Calculated properties

At the r2SCAN meta-GGA level, Sc5Zn4Ga [P4/mmm] shows a bare plasma frequency ω_pl of 3.69 eV, an rms electron group velocity at E_F of 3.77 ×10⁵ m/s, an electrical resistivity times electron MFP of 15.1 ×10⁻¹⁶ Ω m², a lowest Drude plasma frequency of 3.31 eV, an ω_p,max of 3.87 eV and a ρ_0λ along the best axis of 13.4 ×10⁻¹⁶ Ω m².

At the r2SCAN meta-GGA level, Ca4CuAu3 [Pmm2] shows a product of resistivity and electron mean free path along the least favourable axis of 20.7 ×10⁻¹⁶ Ω m².

According to r2SCAN+rVV10 shifted to the HSE06 gap, C4H12Cl2PdS2 [P21/c] has a lowest photon energy with direct absorption coefficient α_dir ≥ 1 μm⁻¹ of 3.68 eV, a theoretical offset of the absorption onset above the band gap of 0.10 eV, a lowest photon energy with direct absorption coefficient α_dir ≥ 10 μm⁻¹ of 4.15 eV, an optical absorption coefficient for vertical transitions at a wavelength of 589 nm of 0.00 per μm and a theoretical maximum power conversion efficiency of a 0.5 μm thick solar cell from direct absorption of 0.6 %.

According to r2SCAN meta-GGA, BiPd2O4 [P-1] has a Pd–O nearest-neighbor distance of 1.97 angstrom and a Bi–O nearest-neighbor distance of 2.25 angstrom.

At the r2SCAN+rVV10 level, C8H12Br4 [P21/c] shows an electron band mass of 2.10 m_e.

At the r2SCAN meta-GGA level, Ca5Si2P [I4/mcm] shows a B/G ratio of 1.36, a longitudinal sound velocity of 6.26 km/s, a transverse sound velocity of 3.82 km/s, a Debye sound velocity v_D of 4.22 km/s, a Debye temperature T_D of 425 K and a minimum lattice thermal conductivity of 0.89 W/m·K.

At the r2SCAN meta-GGA level, YAu8Zn2 [C2/m] shows a ratio of absorption cross-section to particle volume for a small sphere suspended in water at wavelengths of 400 to 700 nm of 17 μm²/μm³ and a ratio of absorption cross-section to particle volume for a small sphere suspended in water at wavelengths of 700 to 1350 nm of 3.1 μm²/μm³.

At the r2SCAN+rVV10 level, Ca3AlSb3 [Pnma] shows a number of 3p electrons per aluminum atom in filled states of 2.1, a number of 5s electrons per antimony atom in filled states of 1.7, an occupied Sb 5s band center relative to the valence band maximum of -8.99 eV, a number of 5p electrons per antimony atom in filled states of 4.5 and an occupied Sb 5p band center relative to the valence band maximum of -1.99 eV.

At the r2SCAN meta-GGA level, Sr2CuO2F2 [I4/mmm] shows an electron band mass of 0.80 m_e.

At the r2SCAN+U shifted to the HSE06 gap level, BaFeO4 [Pnma] shows a refractive index n_a at 589 nm of 2.28, a real part of the refractive index for E ∥ b at 589 nm of 2.19 and a refractive index at 589 nm for light polarized along c of 2.20.

According to r2SCAN meta-GGA, KSrBe2(BO3)2F [P63/m] has a ⟨V_Bader⟩(K) of 17.9 Å^3, a ⟨V_Bader⟩(Sr) of 16.5 Å^3, a ⟨V_Bader⟩(Be) of 1.4 Å^3, a ⟨V_Bader⟩(B) of 1.7 Å^3, a ⟨V_Bader⟩(O) of 15.7 Å^3 and a ⟨V_Bader⟩(F) of 13.7 Å^3.

At the r2SCAN meta-GGA level, Ba3Sc2AmO9 [P-3m1] shows an electron DOS effective mass of 6.0 m_e, a 300 K effective density of conduction-band states N_C of 3.7e+20 cm^-3, an energy of the next same-spin conduction band above the lowest conduction band of 0.97 eV, an effective mass of holes of 2.9 m_e, a hole DOS mass m_dh of 2.8 m_e and an effective density of states in the valence band at 300 K of 1.2e+20 cm^-3.